Crystal & Symmetry & System & Method & Remark & Result \\
\hline
zirconium carbide & No. 225 & substitutional Na on the Zr site, rich limits from the elemental reference phases or the onset of spontaneous vacancy formation, neglecting secondary compound phases & RPBE on r2SCAN geometries & not checked against measurements & solution energy (Zr-rich, Na from bulk Na) 5.97 eV; solution energy (C-rich, Na from bulk Na) 5.10 eV \\
Ru(OH) adsorbed on Al/Ru-terminated RuAl(110) & - & - & optB88-vdW//rev-vdW-DF2 & the same calculation in rev-vdW-DF2 missed its lab check & formation energy (against Ru(s), H2O(g) and H2(g)) 0.58 eV \\
amorphous In-Ga-Zn oxide (In:Ga:Zn = 1:3:6) & - & hydroxyl's O at interstitial H (charge -1; with two electrons trapped on metals) & HSE06 on r2SCAN geometries & such values missed their lab check; a learned potential made the glass; some sites may ionize in a larger cell; some sites include a lasting rearrangement of the glass; most sites are probably less stable than at charge +1 & size of the quadrupole coupling C_Q of ¹⁷O (mean over 32 sites) 5.47 MHz; size of the quadrupole coupling C_Q of ¹⁷O (lowest of 32 sites) 3.64 MHz; size of the quadrupole coupling C_Q of ¹⁷O (highest of 32 sites) 7.58 MHz; scatter (1σ) of the size of the quadrupole coupling C_Q of ¹⁷O (over 32 sites) 0.95 MHz; size of the quadrupole coupling C_Q of ¹⁷O (mean over the 7 sites where it's bonded to 1 Ga and 1 Zn) 6.06 MHz; size of the quadrupole coupling C_Q of ¹⁷O (mean over the 9 sites where it's bonded to 1 Ga and 2 Zn) 5.10 MHz \\
splitting of surface-bound CH$_3$OH into surface-bound CH$_2$OH and H on the rhodium (211) surface already carrying 1.7 cyclopentadienyl ligands per square nanometer & - & A = 1.78 nm² & r2SCAN+rVV10//rev-vdW-DF2 & the same calculation in rev-vdW-DF2 missed its lab check on clean surfaces' barriers; the search may have missed a lower arrangement of the layer; the slab's lower magnetic state isn't used; the clean surface's cell may differ in width & energy of the transition state less that on the clean surface, both relative to the gas 0.17 eV \\
cleavage of the Si–H bond in the Si(OSiH$_3$)(SiH$_3$)$_2$–H cluster model of native silicon oxide by HF$_2$⁻ in aqueous solution & - & with 3 extra explicit water molecules and 1 M etchant, via an associative route & ωB97M-V/SMD//B3LYP-D4 & this method missed its lab check; no saddle was found, so a constrained structure stands in for it & Gibbs energy of the first transition state relative to the separated reactants (Si-F forms, 25 °C) 29.8 kJ/mol \\
titanium nitride & No. 225 & freestanding 1.6-nm-diameter nanowire oriented along the [100] direction, 90 atoms per unit cell, composition Ti$_{45}$N$_{45}$ & PBEsol on rescaled r2SCAN geometries & - & density of states at the Fermi level 0.460 states/(eV atom) \\
α-aluminum oxide & - & substitutional Zr on the Al site neighboring H at an interstitial site, charge -2, spin 1, about C3 symmetry, nucleus: O with 4 Al at 1.84 to 2.00 Å, 3.21 Å from the atom with the most spin, mean of 3 alike & DD-PBE0 on HSE06 geometries & - & isotropic ¹⁷O hyperfine coupling a -8.80 MHz; axial ¹⁷O hyperfine coupling b (A∥ = a + 2b) -0.87 MHz; quadrupole coupling eQVzz/h of ¹⁷O 2.25 MHz; net spin on the atom (in its Voronoi cell) 0.026 electrons \\
bond scission of adsorbed CH$_2$CC(O)O that gives CHCC(O)O* and H* on iridium (100) & - & - & rev-vdW-DF2 & - & C-H distance in the transition state (breaking bond) 1.54 Å; magnitude of the transition state's imaginary frequency (rigid slab) 896 cm-1; net Bader charge on the adsorbate in the transition state -0.88 e; zero-point correction to the forward barrier -0.17 eV \\
c-[C(CHCH$_2$)CCCHCH] adsorbed on NiAl(100) with Al termination & - & - & r2SCAN+rVV10//rev-vdW-DF2 & the same calculation in rev-vdW-DF2 missed its lab check & formation energy (against CH4(g) and H2(g)) 7.32 eV \\
freestanding (010)-oriented antipolar Pbca HfO$_2$ thin film with a thickness of 6 cation layers & - & reference cell for hkl: 10.0 × 5.2 × 5.0 Å, adsorbate loading per face: 2 H$_2$O per 50 Å² & one-shot HSE06 on r2SCAN+rVV10 orbitals and geometries & the same calculation in r2SCAN+rVV10 missed its lab check; the bare film is only metastable & energy change from the bare film (per H2O taken up, negative if favorable) -2.102 eV \\
wurtzite AlN & P63mc & Ta on Al's site, charge +1, spin 1/2, about Cs symmetry, nucleus: Ta with 5 N at 1.96 to 2.78 Å, part of the defect and with the most spin & HSE06 hybrid DFT & transition-metal guests' couplings missed their lab check; much of the isotropic part may be the PAW potential's error; the PAW potential made test molecules' isotropic parts too large; the orbital term is left out, and may be large; the isotropic part lacks core polarization; in a test radical the isotropic part was over 25% off the all-electron value & isotropic ¹⁸¹Ta hyperfine coupling a -334 MHz \\
ordered Hf$_{0.5}$Zr$_{0.5}$O$_2$ & No. 7 & substitutional C on the O site neighboring substitutional W on the Hf site, C1-symmetry defect of charge 0 at a 3-fold coordinated oxygen site, polar orthorhombic structure with alternating (001) layers of hafnium and zirconium & RPBE at r2SCAN's lattice & - & bond length C-W (at the defect) 1.794 Å \\
attack of aqueous OH⁻ on the SiGe cluster model SiF$_3$-Si(SiH$_3$)(GeH$_3$)$_2$ with cleavage of the Si–Si bond & - & with 3 extra explicit water molecules and 1 M etchant, via an associative route & PBE0-D3(BJ)/SMD//B3LYP-D4 & this method missed its lab check & Gibbs energy barrier at 25 °C (largest rise from the reactants or any minimum reached first) 42.9 kJ/mol; log10 of the Eyring rate per bond in s⁻¹ (25 °C, 1 mol/L of etchant) 5.3 \\
rutile tin dioxide & - & substitutional Zn on the Sn site neighboring substitutional Zn on the Sn site, charge -3, spin 1/2, about Cs symmetry, nucleus: Sn with 6 O at 2.05 to 2.07 Å, 4.81 Å from the atom with the most spin, mean of 2 alike & HSE06 hybrid DFT & the isotropic part lacks core polarization & isotropic ¹¹⁹Sn hyperfine coupling a 8.05 MHz; axial ¹¹⁹Sn hyperfine coupling b (A∥ = a + 2b) -0.77 MHz \\
reaction Ru(CH2CHCHCH2)(PhEt)* + O* → Ru(PhEt)* + CH2CHCHCH2O* on Ru(0001) precovered with 5.0 O per nm² & - & 1.59 nm² cell, PhEt: ethylbenzene & r2SCAN+rVV10//rev-vdW-DF2 & the same calculation in rev-vdW-DF2 missed its lab check on clean surfaces' barriers; a pose with a barely broken bond is lower; an adsorbed state may be short-lived; the barrier may be far too high, as the path may not begin at the reactant's lowest pose; only an estimate, as no saddle converged & activation barrier from the separately adsorbed reactants 2.23 eV \\
bond-breaking step CH$_3$OH* → CH$_3$O* + H* on oxygen-precovered molybdenum (110), 10.7 O nm⁻² & - & A = 1.12 nm² & rev-vdW-DF2 & this method missed its lab check on clean surfaces' barriers; the layer rearranges into a lower form than its reference; the layer has a lower arrangement that the search missed & reverse activation barrier from the separately adsorbed products 1.94 eV \\
Si(C$_2$H$_5$)(CH$_3$)$_2$–OSiH$_3$ molecule in water & - & bond at the dash intact, prior to any attack & B3LYP-D4/C-PCM & - & Si-O distance (bond to the leaving group) 1.673 Å \\
β-Ga2O3 & C2/m & Li on Ga's site next to N on O's site, charge +2, spin 1/2, on the Ga site with 4 O at a mean 1.84 Å and the O site with 3 Ga at a mean 1.87 Å, about C1 symmetry, nucleus: Ga with 3 O at 1.80 to 1.86 Å and 1 N at 2.06 Å, 2.06 Å from the atom with the most spin & PBEsol on HSE06 geometries & the isotropic part lacks core polarization & isotropic ⁶⁹Ga hyperfine coupling a 26.0 MHz; axial ⁶⁹Ga hyperfine coupling b (A∥ = a + 2b) 8.15 MHz \\
C_Hf near the a-HfO$_2$/a-InGaZn$_4$O$_7$ interface & - & 1.2 Å from interface 1 in a-HfO$_2$, coordinated by 5 O & r2SCAN meta-GGA & one site in one model; shallow levels aren't counted; includes a wider rearrangement of the stack & stable charge with the Fermi level at the VBM of amorphous InGaZn4O7 2 e; stable charge with the Fermi level at the CBM of amorphous InGaZn4O7 0.00 e \\
interstitial O in amorphous In2O3 & - & at a site where it rests at charge 0 as a peroxide ion, with O bonded to In at 2.16 Å, In at 2.22 Å, and O bonded to In at 2.11 Å, In at 2.33 Å, In at 2.53 Å & DD-PBE0 & a learned potential made the glass; not checked against measurements, and a related check on crystals missed; a single hole may be bound too weakly; one site in one model & transition level below conduction band (0/-1) 0.65 eV; transition level below conduction band (-1/-2) 1.27 eV; transition level above valence band (0/-1) 2.00 eV; transition level above valence band (-1/-2) 1.39 eV \\
adlayer of MeCp on Si-terminated HfSi(210) (axes b < c < a) & - & A = 2.14 nm² & optB88-vdW//rev-vdW-DF2 & not checked against measurements & mean formation energy per adsorbate (0.5 per nm², against CH4(g) and H2(g)) 4.76 eV; mean formation energy per adsorbate (0.9 per nm², against CH4(g) and H2(g)) 4.76 eV; mean formation energy per adsorbate (1.4 per nm², against CH4(g) and H2(g)) 4.75 eV; mean formation energy per adsorbate (1.9 per nm², against CH4(g) and H2(g)) 4.74 eV; mean formation energy per adsorbate (2.3 per nm², against CH4(g) and H2(g)) 4.91 eV; mean formation energy per adsorbate (2.8 per nm², against CH4(g) and H2(g)) 5.07 eV \\
ferroelectric o-phase (Pca21) Hf$_{0.5}$Zr$_{0.5}$O$_2$ (001) layer between two grounded Ta-terminated TaN (111) contacts & - & 8 cation planes thick, ordered alloy, rock-salt TaN strained to fit the film, abrupt single-domain model, polarization counted from cubic fluorite, with 1/2 O removed and 1/2 N added for each outermost cation at its top interface & PBEsol with a finer k-mesh on r2SCAN+rVV10 geometries & not checked against measurements; an electrode reconstructed & energy difference between the polarities (polarized up minus down) 0.80 J/m² \\
gas-phase dissociative ionization e⁻ + Mo(vtms)(CO)5 → Mo(CO)5 + SiMe3(vinyl)⁺ + 2 e⁻ & - & vtms: vinyltrimethylsilane & ωB97M-V//ωB97X-D3(BJ) & not checked against measurements & thermochemical threshold energy at 0 K 10.35 eV \\
zinc blende Si$_{0.5}$Ge$_{0.5}$ & - & substitutional Sn on the Ge site neighboring F at an interstitial site, an ordered alloy, charge +1, C1 but nearly Cs symmetry, local vibrational mode: the 2nd highest of 5 found about its light atoms, mostly of atoms other than the defect's F & RPBE at r2SCAN's lattice & the defect has a further local mode, which wasn't calculated & harmonic wavenumber (64-site cell, one k-point) 421 cm-1 \\
BAs:Zn (F-43m, N_Zn = 5.7×10²⁰ cm⁻³, 1.56% of B sites) & - & non-SOC calculation, ordered array of neutral impurities, host at its undoped r2SCAN lattice constants & TASK on r2SCAN geometries & not checked against measurements & Fermi level below the valence band edge 0.264 eV; Fermi level below the conduction band edge 1.717 eV \\
AlH(CH$_3$)$_2$* → AlH(CH$_3$)* + CH$_3$* on F-precovered, Al-terminated Al$_3$Ti(110) (15.0 F/nm²) & - & A = 1.4 nm² & r2SCAN+rVV10//rev-vdW-DF2 & this method puts whole depositions too far uphill; the surface itself rearranges; an adsorbed state may be short-lived; the layer rearranges into a lower form than its reference; the layer has a lower arrangement that the search missed; may include a further rebuilding of the surface & reaction energy (each species adsorbed separately) -1.33 eV \\
gaseous ZrEtCl2 & - & name: dichloro(ethyl)zirconium & G0W0@ωB97X-D3(BJ)//ωB97X-D3(BJ) & not checked against measurements & binding energy of occupied level 7 (counted from the highest, with levels of like energy grouped) 13.4 eV; binding energy of occupied level 8 (counted from the highest, with levels of like energy grouped) 14.1 eV; binding energy of occupied level 9 (counted from the highest, with levels of like energy grouped) 15.7 eV; binding energy of occupied level 10 (counted from the highest, with levels of like energy grouped) 16.3 eV; binding energy of occupied level 11 (counted from the highest, with levels of like energy grouped) 20.6 eV; binding energy of occupied level 12 (counted from the highest, with levels of like energy grouped) 24.2 eV \\
clean Al(111) & - & Cl atom (in Cl5Si2; bonded to Si; one of 4 alike) of reacted Si2Cl6 (split into Cl5Si2 (on Al) and Cl (on Al)), θ = 0.91 nm⁻² & r2SCAN ΔSCF on r2SCAN+rVV10 geometries & not checked against measurements; other products may be lower & initial-state part of the Cl 2p3/2 shift (relative to Cl bonded to Si in gaseous Si2Cl6, after adding the adsorbate-free surface's work function) -0.95 eV \\
diamond-cubic germanium & No. 227 & Cr at a substitutional site, measured lattice parameter, q = 0, total spin 1, roughly tetrahedral (Td) & DD-PBE0 on HSE06 geometries & may be spin-contaminated & net spin on all the Cr atoms 3.15 electrons; net spin on all the Ge atoms -1.15 electrons \\
SnF$_4$(001) surface & - & reaction SnI3* + F* + HI(g) → SnI4* + HF(g) at a top Sn atom (originally bonded to 6 F), cell area 1.65 nm² & ωB97M-V//r2SCAN+rVV10 & not checked against measurements; a state may be metastable & reaction energy of the ligand's uptake -0.05 eV \\
amorphous GaZnO_x (Ga/Zn = 5/1) & - & O atom (neighbours Ga at 1.75 Å (which has 4 O), Ga at 1.78 Å (4 O)), sample 5, generated by quenching, no defect introduced, smeared by 1 eV, energy axis anchored to the peak position measured for ZnO & r2SCAN with a full core hole & such values missed their lab check; a learned potential made the glass & onset of the O K-edge absorption (where the cross-section reaches 0.25 Mb) 531.38 eV; centroid of the O K-edge absorption (over 528 to 548 eV) 538.53 eV; peak energy of the O K-edge absorption (1st of 5 peaks) 534.6 eV; peak energy of the O K-edge absorption (2nd of 5 peaks) 536.8 eV; peak energy of the O K-edge absorption (3rd of 5 peaks) 540.5 eV; peak energy of the O K-edge absorption (4th of 5 peaks) 544.5 eV \\
gaseous Mg(SH)2 & - & name: bis(sulfanyl)magnesium & binary-encounter-Bethe (BEB) theory on G0W0 levels//ωB97X-D3(BJ) & not checked against measurements & electron energy at the peak of the ionization cross section 56 eV \\